Simulation summary

Crystal & Symmetry & Case & Method & Remark & Result \\
\hline
orthorhombic MoS3 (molybdenum trisulfide) & Pnma, No. 62 & - & r2SCAN+rVV10 & - & mean atomic volume 24.4 A^3/atom \\
tetragonal AsPd5Pt & P4/mmm, No. 123 & +0.75% biaxial strain in the (001) plane & DFT (r2SCAN) & - & lattice strain Δd/d0 of the (001) planes -0.911 % \\
hexagonal PoZr & P6_3/mmc, No. 194 & +1.5% uniaxial strain along [1-100] & DFT (r2SCAN) & doubtful & Fermi-surface average of vF 3.472 10⁵ m/s \\
tetragonal Co4Fe4MnNi & P4mm, No. 99 & - & DFT-PBEsol & - & mean atomic volume 10.5 A^3/atom \\
tetragonal AuBSe2 & I-42d, No. 122 & - & PBEsol+D3(BJ) & - & calculated minimum direct band gap 0.796 eV \\
SrCaSSe & R3m & - & MACE-MPA-0 (machine-learned potential) & - & Hill shear modulus 31.97 GPa; isotropic Young's modulus in the Voigt–Reuss–Hill (VRH) scheme 78.60 GPa; elastic constant C11 89.28 GPa; elastic constant C12 26.73 GPa; elastic constant C13 30.23 GPa; elastic constant C33 82.53 GPa \\
tetragonal Hf9Ni11 & I4/m, No. 87 & at 6 GPa & hybrid DFT (HSE06) & - & mean atomic volume 15.0 A^3/atom \\
monoclinic Pt2Se4Te2Ti & Cm, No. 8 & on the lattice of ZrPt2Se4Te2 & HSE06+D3(BJ) & - & calculated minimum direct band gap 0.715 eV \\
Ba2ScFeO6 & P4/mmm & spins 120° spiral & DFT-PBEsol & - & total magnetic moment per atom 0.00 Bohr magnetons per atom \\
hexagonal MoNi3 & P6_3/mmc, No. 194 & - & DFT (r2SCAN) & - & E_form 0.01 eV per atom \\
trigonal AlAu6La2 & P-3m1, No. 164 & - & MACE-MPA-0 (machine-learned potential) & - & frequency of the lowest Γ-point optical mode (negative values denote imaginary frequencies) 39.42 cm⁻¹ \\
orthorhombic Ca2CdPSb & Cmc2_1, No. 36 & -1% uniaxial strain along [100] & DFT (r2SCAN) & - & orientationally averaged effective hole mass (harmonic average) 0.422 m_0; energy difference ΔE with respect to the unstrained lattice 0.797 meV atom⁻¹; applied uniaxial stress (σ > 0 for tension) -0.884 GPa \\
monoclinic O7Sb2Zn2 & C2/m, No. 12 & +1.2% uniaxial strain along [001] & GW (G₀W₀@HSE06) & - & calculated band gap Eg 4.35 eV \\
monoclinic Ag4C4N4STe3 & Pm, No. 6 & +4.5% biaxial strain in the (001) plane & GW (G₀W₀@HSE06) & doubtful & imaginary refractive index (589 nm) 0.000 \\
trigonal Al2Co8TaW & P3m1, No. 156 & - & HISS & - & calculated band gap Eg 0.00 eV \\
AuCu I & - & -4.5% biaxial strain in the (100) plane, other dimensions held & rev-vdW-DF2 & - & density of electronic states g(E) within roughly 0.2 eV on either side of the Fermi level 0.274 states/eV per atom; Fermi-surface average of vF 11.43 10⁵ m/s; energy difference ΔE with respect to the unstrained lattice 71.30 meV atom⁻¹; mean in-plane stress (negative in compression) -18.82 GPa \\
rhombohedral Al5As3Ga2P4 & R3m, No. 160 & - & PET-MAD-S 1.6 (machine-learned potential) & - & elastic constant C44 39.01 GPa; isotropic Poisson ratio (VRH) 0.252; hardness (Vickers, empirical estimate) 6.650 GPa; longitudinal acoustic velocity (polycrystalline average) 6.211 km/s; transverse elastic wave velocity in the polycrystal 3.577 km/s; Debye temperature (elastic) 425.5 K \\
CeFe3B2 & P6/mmm & - & DFT (r2SCAN) & doubtful: it relaxed to a cell whose proportions differ from the given one's by over 8% & total magnetic moment per atom 0.57 Bohr magnetons per atom \\
cubic CdIr7 & Fm-3m, No. 225 & - & DFT (r2SCAN) & - & incompressibility 324 GPa \\
ZrPt5Co2 & I4/mmm & - & SevenNet-l3i5 (machine-learned potential) & - & Hill shear modulus 78.57 GPa; isotropic Young's modulus in the Voigt–Reuss–Hill (VRH) scheme 211.9 GPa; elastic constant C11 324.8 GPa; elastic constant C12 216.3 GPa; elastic constant C13 186.1 GPa; elastic constant C33 281.6 GPa \\
CuNCO & Cm & +1.2% uniaxial strain along [010] & DFT-PBEsol & - & calculated band gap Eg 2.23 eV \\
orthorhombic GeLuNO2 & Imma, No. 74 & - & DFT (r2SCAN) & - & mean atomic volume 10.6 A^3/atom \\
tetragonal FeIn5Rh4 & P4/mmm, No. 123 & on the lattice of FeCo4In5 & DFT (r2SCAN) & doubtful & spin polarisation in the vicinity of the Fermi level -12.43 % \\
trigonal Co3Pd2Pt3 & P3m1, No. 156 & - & SCAN+rVV10 & - & density of electronic states g(E) within roughly 0.2 eV on either side of the Fermi level 0.900 states/eV per atom; spin polarisation in the vicinity of the Fermi level -59.34 %; largest local magnetic moment (spin contribution) 2.170 μB \\